First-principles data

At the r2SCAN level, a Ga atom (neighbours O at 1.84, 1.84 and 1.86 Å; H at 1.62 Å; nearest metal Ga at 3.05 Å; 1.62 Å from the defect) at an O vacancy with one H 2.2 Å away (charge -1; as H on metal; the missing O was bonded to 2 Ga and 1 Zn; the metals nearest to the vacant site are Ga at 1.6 Å, Ga at 1.7 Å, Zn at 2.4 Å, Ga at 3.0 Å and Ga at 3.1 Å) in a-GaZnO (Ga:Zn = 5:1) (remark: such values missed their lab check; a learned potential made the glass; metals trap two of the electrons; the sign means little, as η is near 1) shows a quadrupole coupling C_Q of ⁷¹Ga of -6.1 MHz and a field-gradient asymmetry η of 0.93.
According to PBEsol, the band of the bend of OH bonded to two Al and Ru (the lower in wavenumber of 2 such; one mode per cell) at the reacting site after the step Ru(dmbd)(CO)3 → Ru(dmbd)(CO)2* + CO (dmbd = 2,3-dimethylbutadiene) on OH-terminated α-Al$_{2}$O$_{3}$(0001) with 15.3 bridging OH nm⁻² (simulation cell of 1.4 nm²) (remark: such values missed their lab check in r2SCAN+rVV10; the product may have lower forms) has a harmonic wavenumber of 822 cm-1.
At the PBEsol level, the band of the twist of CH2 bonded to C and N (one mode per cell) at the reacting site before the step O-Hf(NEtMe)(OH)2* + H2O → O-Hf(OH)3* + HNEtMe (earlier: Hf(NEtMe)4 binds at O-H and loses NEtMe as HNEtMe, then H2O replaces the grafted group's NEtMe with OH, releasing HNEtMe (twice)) on α-cristobalite SiO2(101) with 4.9 single silanols per nm² (1.6 nm² cell) (remark: not checked against measurements; rough, from few k-points) shows an infrared intensity (per cell, summed over both in-plane directions) of 7.7 km/mol.
At the r²SCAN+rVV10 on r²SCAN geometries level, one impact of a neutral 25 eV H atom on initially adsorbate-free p(2×2) asymmetric-dimer Si(100) slab with F added at an areal density of 13.5 nm⁻² (normal incidence aimed 0.72 Å from F and 1.81 Å from Si, these being 1.0 Å above and 0.2 Å below the top respectively, slab at 0 K, at F$_{max}$ on the projectile) (remark: not checked against measurements; one trajectory, not a mean) shows a potential energy (relative to the slab at rest and the projectile far away) of 14.79 eV.
At the r²SCAN+rVV10 level, the etch step CH3Cl(g) → CH3 (on 1 Sb) + Cl (on 1 Ga) (CH3Cl breaking its C-Cl bond) on bare GaSb(110) (1.58 nm² cell) (remark: charges from the smooth valence density) shows a total Bader charge of the atoms that came from the gas (at the transition state) of -0.23 e and a total Bader charge of the atoms that came from the gas (with the products adsorbed) of -0.86 e.
At the r2SCAN level, a Zn atom (neighbours O at 2.02, 2.04, 2.10, 2.11 and 2.13 Å; nearest metal Zn at 2.82 Å) in a-InZnO (In:Zn = 1:3) (sample 5, generated by quenching, no defect introduced) (remark: not checked against measurements; a learned potential made the glass) shows an initial-state Zn 1s binding-energy shift (relative to its element's mean in the defect-free film) of -0.04 eV.
According to r2SCAN, a S-for-O substitution complexed with a vacant O site in β-Ga$_{2}$O$_{3}$ (O sites with 3 Ga ligands, mean bond length 1.91 Å, and 3 Ga ligands, mean bond length 1.91 Å, net spin moment 0 μB when the charge is +2 and 1 μB when it is +1, metastable geometry at charge +2) (remark: one charge is never the lowest (negative U); one vibration describes it poorly; from an extrapolated curve; such barriers missed their lab check, and real ones can be far lower) has a classical capture barrier from the configuration-coordinate curves (electron capture at charge +2) of 0.14 eV and a Marcus capture barrier (electron capture at charge +2) of 0.10 eV.
At the collision theory for hard spheres 5 Å across level, the gas-phase conversion of Nb(CH$_{3}$O)$_{5}$ to Nb(CH$_{3}$O)$_{4}$I via protonolysis by HI with release of CH$_{3}$OH (remark: not checked against measurements; no saddle was found, and the real rate may be far lower) shows a log10 of an upper bound on the rate constant in cm³ molecule⁻¹ s⁻¹ (100 °C, high-pressure limit) of -9.6, a log10 of an upper bound on the rate constant in cm³ molecule⁻¹ s⁻¹ (200 °C, high-pressure limit) of -9.6, a log10 of an upper bound on the rate constant in cm³ molecule⁻¹ s⁻¹ (300 °C, high-pressure limit) of -9.5 and a log10 of an upper bound on the rate constant in cm³ molecule⁻¹ s⁻¹ (400 °C, high-pressure limit) of -9.5.
According to r2SCAN, a Si dangling bond backed by two O and one Si near the SiO$_{2}$/Si(110) interface (1.4 Å into the amorphous SiO2 from interface 1, total charge 0, reaction: Si-F + H2O → Si-OH + HF) (remark: one path at one site in one model; a route with other bond changes is lower; the products have a lower arrangement; not checked against measurements) has a reverse barrier of 0.73 eV.
At the r2SCAN level, interstitial C in MoP in P-6m2 (most stable site, C next to 3 Mo and 6 P) shows a vibrational energy ħω of C in the fixed host (lowest of three modes) of 47 meV, a vibrational energy ħω of C in the fixed host (middle of three modes) of 71 meV and a vibrational energy ħω of C in the fixed host (highest of three modes) of 71 meV.
According to DD-PBE0 on HSE06 geometries, a Sr-for-Hf substitution complexed with a vacant O site in o-HfO$_{2}$ in Pca2$_{1}$, no. 29 (charge +1, spin 1/2, on the O site with 3 Hf at a mean 2.10 Å, about C1 symmetry, nucleus: O with 3 Hf at 2.10 to 2.19 Å and 1 O at 2.19 Å, 2.19 Å from the atom with the most spin) (remark: this charge is never the stable one; the electron may be partly the host's own) has an isotropic ¹⁷O hyperfine coupling a of -58.1 MHz, an axial ¹⁷O hyperfine coupling b (A∥ = a + 2b) of -72.2 MHz, a quadrupole coupling eQVzz/h of ¹⁷O of -6.78 MHz and a net spin on the atom (in its Voronoi cell) of 0.448 electrons.
At the r2SCAN level, a vacant O site complexed with H at an interstitial site in Si$_{2}$N$_{2}$O in Cmc2$_{1}$, no. 36 (charge +1, atom: O with 2 Si at 1.62 Å, 3.2 Å from the defect) (remark: the H fills the vacancy) shows a Bader charge of O (ground state) of -1.64 e and a change in the Bader charge of O (from the perfect crystal) of 0.00 e.